First-principles data

compound, theory, result
"InSe(0001) (P-6m2)/cubic Si(110), lattice match 3", r2SCAN+rVV10 with HSE06 band edges, VBO (InSe − Si) 0.350 eV; CBO (InSe − Si) 0.336 eV
hexagonal CaAgAs(10-10)/rhombohedral RbLuSe2(0001), r2SCAN+rVV10 with HSE06 band edges, VBO (CaAgAs − RbLuSe2) 1.40 eV
rhombohedral RbLuSe2(10-14)/cuprite Cu2O(110), r2SCAN+rVV10 with HSE06 band edges, VBO (RbLuSe2 − Cu2O) -0.397 eV; CBO (RbLuSe2 − Cu2O) 0.306 eV
orthorhombic Pb2OClF(001)/hexagonal BeO(10-10), r2SCAN+rVV10 with HSE06 band edges, VBO (Pb2OClF − BeO) 1.02 eV; CBO (Pb2OClF − BeO) -5.24 eV